Simulation summary

Pb₃GeS₄ [Amm2, #38] by r2SCAN (remark: without LO-TO splitting) → top zone-centre optical mode 311 cm⁻¹